DFT results

| formula | space group | method | bulk modulus [GPa] |
|---|---|---|---|
| ordered WSi$_{0.5}$Ge$_{1.5}$ | No. 5 | MACE-MPA-0 (machine-learned potential) | 219 |
| YNi2Zn | P63/mmc | PBEsol | 99 |
| ZnSnBi$_2$ | No. 122 | PET-OMat-S (machine-learned potential) | 35 |
| Zr$_2$AgCu | No. 123 | PBEsol | 119 |
| W2NbC2Si | Amm2 | PBEsol | 273 |
| Au2Cu3In | P-6m2 | PBEsol | 126 |
| FrRbK$_2$OBr$_2$ | No. 107 | PET-MAD-S 1.6 (machine-learned potential) | 12 |
| ordered YGa$_{0.5}$Al$_{0.5}$ | No. 123 | HSE12s | 65 |
| YPt$_3$Ge | No. 99 | PBEsol | 131 |
| ordered Hg$_{0.4}$Zn$_{0.6}$Se$_{0.4}$Te$_{0.6}$ | No. 160 | PET-MAD-S 1.6 (machine-learned potential) | 47 |
| Sr$_3$Lu$_2$O$_5$Te | No. 123 | SevenNet-l3i5 (machine-learned potential) | 79 |
| LaPtGa$_3$ | No. 107 | PET-OMAD-S (machine-learned potential) | 91 |
| SrLaZn$_2$Ga$_2$ | No. 164 | SevenNet-l3i5 (machine-learned potential) | 44 |
| Ga2SeSTe | Cc | PET-OMAD-S (machine-learned potential) | 23 |
| Nb$_5$VN$_3$ | No. 8 | PET-OMat-S (machine-learned potential) | 237 |
| Na$_2$MgH$_4$ | No. 139 | PBEsol | 32 |
| MgHfPt$_2$ | No. 225 | r2SCAN | 173 |
| GdAuSTe | No. 166 | rVV10 | 44 |
| Cr4Mg | I4/m | PBEsol | 189 |
| Zr$_2$SnS$_5$Se | No. 156 | SevenNet-0+D3(BJ) (machine-learned potential) | 46 |
| MoGeSi | No. 123 | PET-OMat-S (machine-learned potential) | 177 |
| K$_2$Pt$_3$Se$_4$ | No. 69 | PET-OMat-S (machine-learned potential) | 19 |
| Zn$_2$BC$_2$ | No. 139 | HSE12 | 136 |
| Zn$_2$ScIn$_3$O$_8$ | No. 166 | MACE-MPA-0 (machine-learned potential) | 139 |